B₂O₃ on 4H-SiC by dielectric-dependent PBE0 (remark: a learned potential made the glass) -> calculated Eg of the dielectric 10.384 eV
amorphous Ta0.9Sr0.1O1.71N0.43 on InP by dielectric-dependent PBE0 (remark: a learned potential made the glass; this method failed its lab check) -> calculated Eg of the dielectric 4.357 eV
amorphous Zr0.8Si0.2O2 on Si by dielectric-dependent PBE0 (remark: a learned potential made the glass; this method failed its lab check) -> calculated Eg of the dielectric 6.101 eV
Sc₀.₉Si₀.₁O₁.₅₅ on 3C-SiC by dielectric-dependent PBE0 (remark: a learned potential made the glass; this method failed its lab check) -> calculated Eg of the dielectric 6.165 eV